First-principles data

- 4H-ZnS: PBE formation energy -0.80 eV per atom [experiment: ZnS (zincblende, F-43m): formation enthalpy -206 kJ/mol, or -1.068 eV/atom (298.15 K)]
- SrCaTa2O6 in Imm2: PBEsol formation energy -2.91 eV per atom
- Si5C3 in P-43m: PBE+D3 formation energy 0.15 eV per atom
- GeCoSi in F-43m, No. 216: LDA formation energy -0.37 eV per atom
- intermetallic Ti₃Bi in P6₃/mmc, No. 194: r2SCAN formation energy -0.13 eV per atom
- ordered In₀.₅Ga₀.₅S in P-6m2, No. 187: PET-OMat-S+D3(BJ) (machine-learned potential) formation energy -0.64 eV per atom
- intermetallic Ca₂Ag₃Ga₃ in Pm, No. 6: vdW-DF2 (remark: doubtful: it includes the strain energy of another functional's geometry) formation energy -0.26 eV per atom
- PbHgS2 in P-6m2: PET-OMat-S (machine-learned potential) (remark: doubtful: it includes the strain energy of another functional's geometry) formation energy -0.14 eV per atom
- Ca2ZrTiO6 in P4mm: SevenNet-0 (machine-learned potential) (remark: doubtful: it relaxed to a cell whose proportions differ from the given one's by over 8%) formation energy -3.15 eV per atom
- ordered ReS₁.₅Se₀.₅, two-dimensional (2D) nanosheet: PET-OMat-S (machine-learned potential) formation energy -0.34 eV per atom
- B2 AlCo in Pm-3m, No. 221: PBE formation energy -0.53 eV per atom [experiment: formation enthalpy -26.4 kcal/mol, or -0.572 eV/atom (CsCl type)]
- ordered CdSe₀.₅Te₀.₅ in P3m1, No. 156: PBEsol formation energy -0.45 eV per atom
- ordered Ta₀.₈Nb₀.₂N in P-6m2, No. 187: PBE (remark: doubtful: it includes the strain energy of another functional's geometry) formation energy -1.16 eV per atom
- Hf3Ti6Cr4Ni in P63/mmc: PBE formation energy -0.08 eV per atom
- tin hafnium zirconium oxide (Sn₃HfZr₂O₉) in Cmmm, No. 65: SevenNet-l3i5 (machine-learned potential) formation energy -2.33 eV per atom
- CuPt-ordered In₀.₅Ga₀.₅Sb: PBE formation energy -0.12 eV per atom